{"compound": "Ag-In-Sn compound Ag8In2Sn", "space_group": "No. 12", "method": "DFT (r2SCAN)", "ΔH_f [eV per atom]": -0.01}
{"compound": "scandium tin oxide (Sc3SnO)", "space_group": "No. 127", "system": "(100) slab, film thickness 12.3 Å", "method": "BEEF-vdW", "electronic density of states near the Fermi level (within about 0.2 eV) [states/eV per atom]": 1.077}
{"compound": "MoRuGe4", "space_group": "P21/m", "system": "(100) surface, 18.9 Å film", "method": "PET-MAD-S 1.6 (machine-learned potential)", "E_surf [J/m2]": 1.27}
{"compound": "hafnium tungsten iridium oxide (Hf2WIrO8)", "space_group": "No. 65", "system": "neutral oxygen self-interstitial (O_i), supercell of 24 atoms", "method": "DFT (r2SCAN)", "greatest distance moved by any host atom [Å]": 1.214}
{"compound": "Ag-Cu compound Ag5Cu2", "space_group": "No. 12", "system": "(100) slab, film thickness 4.7 Å", "method": "DFT (r2SCAN)", "electronic density of states near the Fermi level (within about 0.2 eV) [states/eV per atom]": 0.277}
{"compound": "iridium monoboride(010)", "space_group": "No. 62", "system": "film thickness 7.6 Å", "method": "SCAN+rVV10", "electronic density of states near the Fermi level (within about 0.2 eV) [states/eV per atom]": 0.228}
{"compound": "Ti-Ru-Rh compound Ti5Ru4Rh", "space_group": "No. 123", "system": "(110) slab, film thickness 8.6 Å", "method": "DFT (r2SCAN)", "electronic density of states near the Fermi level (within about 0.2 eV) [states/eV per atom]": 0.648}
{"compound": "TiNb4", "space_group": "C2/m", "system": "(001) surface, 8.3 Å film", "method": "N12", "remark": "doubtful: it includes the strain energy of another functional's geometry", "E_surf [J/m2]": 2.73}
{"compound": "silver gold aluminum oxide (AgAuAl2O4)", "space_group": "No. 187", "system": "(11-20) slab, film thickness 7.2 Å", "method": "hybrid DFT (HSE06)", "E_surf [J/m2]": 1.20}
{"compound": "cubic inverse perovskite Ca3GeO", "system": "chlorine-on-germanium substitution (ClGe), 1 out of 8", "method": "r2SCAN+rVV10", "remark": "doubtful: the moment doesn't fit the electron count, so bands are partly filled on this k-mesh", "net magnetic moment of the simulation cell (spin only) [μ_B]": 0.750, "max. atomic spin moment m_s [μ_B]": 0.038}
{"compound": "B4P3As", "space_group": "No. 156", "method": "DFT-LDA", "remark": "doubtful: it includes the strain energy of another functional's geometry", "ΔH_f [eV per atom]": -0.32}
{"compound": "CuTiGe", "space_group": "I4/mmm", "method": "hybrid DFT (HSE06)", "calculated band gap [eV]": 0.00}
{"compound": "ordered Mg0.5Cd0.25Zn0.25Se(010)", "space_group": "No. 8", "system": "film thickness 6.3 Å", "method": "hybrid DFT (HSE06)", "calculated E_g^dir [eV]": 3.239}
{"compound": "ZrTe", "space_group": "P4/nmm", "system": "sheet, 3 layers", "method": "HSE06+D3(BJ)", "calculated band gap [eV]": 0.00}
{"compound": "titanium tungsten chromium nitride (TiWCr2N2)", "space_group": "No. 99", "system": "(110) slab, film thickness 6.2 Å", "method": "r2SCAN+rVV10", "work function φ [eV]": 4.05}
{"compound": "Cs2CaClI3(010)", "space_group": "No. 71", "system": "film thickness 9.1 Å", "method": "DFT (PBEsol)", "electron affinity (EA) [eV]": 1.70}
{"compound": "strontium indium iodide (SrIn2I4)", "space_group": "No. 12", "system": "(100) slab, film thickness 6.1 Å", "method": "HSE12", "remark": "doubtful: it includes the strain energy of another functional's geometry", "E_surf [J/m2]": 0.03}
{"compound": "ordered Cd0.5Zn0.5Se0.75Te0.25", "space_group": "No. 5", "system": "arsenic-on-tellurium substitution (AsTe), 1 out of 4", "method": "hybrid DFT (HSE06)", "substitution energy E_sub [eV]": 2.04}
{"compound": "ordered NbW0.5Mo0.5Se4", "space_group": "No. 156", "method": "PBEsol+DMFT", "maximum PM-phase persistent d-shell moment [μ_B]": 0.263, "largest instantaneous d-electron local moment [μ_B]": 1.768}
{"compound": "GeSiCSn(100)", "space_group": "No. 25", "system": "film thickness 5.4 Å", "method": "r2SCAN+SOC", "electronic density of states near the Fermi level (within about 0.2 eV) [states/eV per atom]": 0.444}
{"compound": "CoSi", "space_group": "P21/c", "system": "(100) surface, 7.6 Å film", "method": "DFT (r2SCAN)", "average nearest-neighbor distance [Å]": 2.255, "film thickness measured between the outermost atomic centers [Å]": 5.856, "smallest interatomic separation [Å]": 2.222}
{"compound": "Ba-Au-In compound BaAu4In6", "space_group": "No. 187", "system": "lead-on-indium substitution (PbIn) (11-fold site), 1 out of 18", "method": "vdW-DF2", "remark": "doubtful", "electronic density of states near the Fermi level (within about 0.4 eV) [states/eV per atom]": 0.389}
{"compound": "Hf-Rh-In compound Hf2Rh2In", "space_group": "No. 127", "system": "(100) slab, film thickness 11.3 Å", "method": "DFT (r2SCAN)", "remark": "doubtful", "electronic density of states near the Fermi level (within about 0.2 eV) [states/eV per atom]": 0.475}
{"compound": "Y-Ag-Al compound Y3Ag2Al", "space_group": "No. 123", "method": "PET-OMAD-S (machine-learned potential)", "remark": "without LO-TO splitting", "top zone-centre optical mode [cm-1]": 231}